Calculated properties

formula  method  remark  desorption rate constant at 200 °C, log10(k/s⁻¹)  desorption rate constant at 300 °C, log10(k/s⁻¹)  desorption rate constant at 400 °C, log10(k/s⁻¹)
Al(N(CH₃)₂)(CH₃)₂ on the Al-terminated γ-TiAl(110) surface  detailed balance with unit sticking on optB88-vdW//rev-vdW-DF2  the same calculation in rev-vdW-DF2 missed its lab check on binding energies; some starts fell apart, so it may be short-lived  1.6  4.7  6.9
AlBr2Cl adsorbed on Al/Sc-terminated Al3Sc(111)  detailed balance with unit sticking on rev-vdW-DF2  this method missed its lab check on binding energies  -4.0  -0.5  1.9